Computed values

atomic H adsorbed on Si-terminated CoSi2(111) precovered with 8.1 H per nm², 1.49 nm² cell by rev-vdW-DF2 (remark: the layer has a lower arrangement that the search missed) → closest H(ads)–Co(surf) contact 1.61 Å, closest H(ads)–Si(surf) contact 1.72 Å